- HfSn3O8 (space group P422): HSE06 mean atomic volume 11.0 Å3/atom
- Ag6AsPO8 (space group R3), -4.5% biaxial strain in the (10-10) plane: LC-ωPBE (remark: doubtful: the cells may differ in a second way, such as a distortion that only some of them made, so their differences needn't come from the stated change) computed electronic band gap 7.07 eV
- α-NiMoO4 (space group C2/m), +2.4% biaxial strain in the (100) plane, other dimensions held: HSE06 ⟨dNN⟩ 1.835 Å, min. Ni–1NN distance 2.053 Å, maximum first-shell Ni–neighbour separation r_max 2.143 Å
- intermetallic ZrPt₅Co₂ (space group No. 139), antiferromagnetic order between adjacent (100) planes: PBEsol net magnetic moment μ 0.00 μB/atom
- cesium hafnium bromide CsHfBr₃ (space group No. 194), using the CsHfI₃ cell parameters: r2SCAN DOS within ~0.2 eV of EF 0.573 states/eV per atom
- Cs3Na2Cl3IBr (space group I-4m2), on the lattice of Cs3Ag2Cl3IBr: r2SCAN mh* (harmonic average over directions) 0.920 m₀
- aluminum lanthanum silicide Al₂LaSi₂ (space group No. 123): vdW-DF2 formation energy -0.26 eV/atom
- L10-ordered AuFe: GAM mean atomic volume 15.9 Å3/atom